According to r2SCAN+rVV10//rev-vdW-DF2, *CH2OH → *HCHO + *H over Ru(10-11) (remark: the same calculation in rev-vdW-DF2 missed its lab check) has an activation barrier from the adsorbed reactant of 0.67 eV.